Calculated properties

monoclinic La<sub>2</sub>Mg<sub>3</sub>Ni<sub>2</sub>Zn (space group No. 8) by r²SCAN → unscreened plasma energy of free electrons 3.22 eV, least unscreened plasma energy over polarisations 2.34 eV, lowest plasmon 11.87 eV, plasmonic quality −ε1/ε2 at 633 nm 0.12, sunlight absorbed by an opaque piece 39 %, daylight through a 10 nm film 20 %
Sc3Rh2Ga4 (space group C2/m) by r²SCAN → unscreened plasma energy of free electrons 3.85 eV, least unscreened plasma energy over polarisations 3.61 eV, lowest plasmon 14.66 eV, plasmonic quality −ε1/ε2 at 633 nm 0.03, sunlight absorbed by an opaque piece 45 %, daylight through a 10 nm film 29 %
hexagonal Y<sub>3</sub>PtGa<sub>3</sub>Ge<sub>2</sub> (space group No. 189) by r²SCAN → unscreened plasma energy of free electrons 3.47 eV, least unscreened plasma energy over polarisations 3.35 eV, lowest plasmon 14.97 eV, sunlight absorbed by an opaque piece 48 %, daylight through a 10 nm film 19 %, width of hyperbolic range 0.00 eV
Mg3AuSn (space group Pmma) by r²SCAN → unscreened plasma energy of free electrons 6.88 eV, least unscreened plasma energy over polarisations 5.17 eV, lowest plasmon 11.01 eV, plasmonic quality −ε1/ε2 at 633 nm 0.44, sunlight absorbed by an opaque piece 24 %, daylight through a 10 nm film 15 %